DFT results

DFT (r2SCAN) run on MgO₇Zn₆ (R3m), neutral Zn vacancy (site 5 of 6), calculated in a cell of 42 atoms finished: net spin moment of the cell = 2 μB, largest spin moment on one atom = 0.370 μB
r2SCAN+D3(BJ) run on BF₃Na₂O₄S (P-1), N on the O site (site 2 of 4), 4.17% N-doped finished: net spin moment of the cell = 1 μB, largest spin moment on one atom = 0.523 μB
DFT (PBEsol) run on strontium tellurate (I4₁/a), neutral interstitial H atom, calculated in a cell of 24 atoms (remark: doubtful: it relaxed to a cell whose proportions differ from the given one's by over 8%) finished: net spin moment of the cell = 0.928 μB, largest spin moment on one atom = 0.161 μB
PBEsol+SOC run on LiNbO3-type lithium tantalate, Ga on the Ta site, 25% Ga-doped finished: net spin moment of the cell = 1.998 μB, largest spin moment on one atom = 0.522 μB, largest orbital moment on one atom, in size = 0.003 μB
r2SCAN+rVV10 run on O₇SnTi₃ (P2₁/m), Tl on the Sn site, 1 in every 4 substituted finished: net spin moment of the cell = 1 μB, largest spin moment on one atom = 0.166 μB
DFT (PBEsol) run on CdGeIn₂N₄ (I-42m), neutral Ge vacancy, calculated in a cell of 32 atoms finished: net spin moment of the cell = 3.926 μB, largest spin moment on one atom = 0.546 μB
hybrid DFT (HSE06) run on Au₂CoSc₃ (P4/mmm), Zn on the Au site, 12.5% Zn-doped (remark: doubtful) finished: net spin moment of the cell = 2.352 μB
r2SCAN+rVV10 run on K4Cu2SbBi (Amm2), Se substituting for Sb, 1 in 4 (remark: doubtful) finished: net spin moment of the cell = 0.499 μB, largest spin moment on one atom = 0.012 μB
WC run on Br₂O₆Sr (Cc), N on the O site (site 6 of 6), 1 in every 24 substituted finished: net spin moment of the cell = 1 μB, largest spin moment on one atom = 0.302 μB
r2SCAN+rVV10 run on Al₂O₅Si (Pnnm), Fe on the Al site (5-fold site), 1 in every 16 substituted finished: net spin moment of the cell = 5 μB, largest spin moment on one atom = 3.959 μB
mBEEF run on sinoite (disilicon dinitride oxide), Au on the Si site, 1 in every 16 substituted finished: net spin moment of the cell = 1 μB, largest spin moment on one atom = 0.277 μB
DFT-LDA run on B20 cobalt monosilicide (P2₁3), vanadium on the Co site, 1 in every 16 substituted (remark: doubtful: the moment doesn't fit the electron count, so bands are partly filled on this k-mesh) finished: net spin moment of the cell = 1.733 μB, largest spin moment on one atom = 0.656 μB
DFT (PBEsol) run on Bi₄O₁₁V₂ (P-1), neutral vanadium-on-Bi antisite defect (site 2 of 2), calculated in a cell of 34 atoms finished: net spin moment of the cell = 2 μB
DFT-LDA run on α-quartz germanium dioxide, Rh on the Ge site, 16.7% Rh-doped finished: net spin moment of the cell = 1 μB, largest spin moment on one atom = 0.605 μB
DFT (PBEsol) run on CsH6AsC2Se2 (C2/c), Ge substituting for As, 1 in 4 finished: net spin moment of the cell = 1 μB, largest spin moment on one atom = 0.278 μB
TM run on Al2B6N5P3 (P3m1), S substituting for P (site 1 of 3), 16.7% S (remark: doubtful) finished: net spin moment of the cell = 0.175 μB, largest spin moment on one atom = 0.025 μB
hybrid DFT (HSE06) run on CoRhTi₄ (P4/mmm), neutral Rh vacancy, calculated in a cell of 24 atoms (remark: doubtful) finished: net spin moment of the cell = 1.602 μB
PBEsol+D3 run on Al₃As₄In (P3m1), neutral As vacancy (site 2 of 4), calculated in a cell of 32 atoms (remark: doubtful: the moment doesn't fit the electron count, so bands are partly filled on this k-mesh) finished: net spin moment of the cell = 0.778 μB, largest spin moment on one atom = 0.145 μB
DFT (r2SCAN) run on FeS₄Sc₂ (I4₁/amd), Cd on the Fe site, 1 in every 4 substituted finished: net spin moment of the cell = 12 μB, largest spin moment on one atom = 3.460 μB
DFT (PBEsol) run on barium nickelate (P6₃mc), Cu on the Ni site, 1 in every 6 substituted finished: net spin moment of the cell = 1 μB, largest spin moment on one atom = 0.401 μB
DFT (r2SCAN) run on BaCa₂H₁₄Ti₂ (I4/mmm), neutral H vacancy (4-fold site), calculated in a cell of 38 atoms finished: net spin moment of the cell = 1 μB, largest spin moment on one atom = 0.250 μB
r2SCAN+rVV10 run on fergusonite LaNbO4 (C2/c), Zn substituting for Nb, 1 in 4 finished: net spin moment of the cell = 3 μB, largest spin moment on one atom = 0.835 μB
r2SCAN+D3(BJ) run on As₂Ga₇N₂P₃ (P1), neutral Ga vacancy (site 6 of 7), calculated in a cell of 28 atoms (remark: doubtful: the moment doesn't fit the electron count, so bands are partly filled on this k-mesh) finished: net spin moment of the cell = 0.555 μB, largest spin moment on one atom = 0.173 μB
DFT (r2SCAN) run on Ba₂CaSrTe₄ (P2/m), As on the Te site (next to 3 Ba, 2 Ca and 1 Sr), 12.5% As-doped finished: net spin moment of the cell = 1 μB, largest spin moment on one atom = 0.607 μB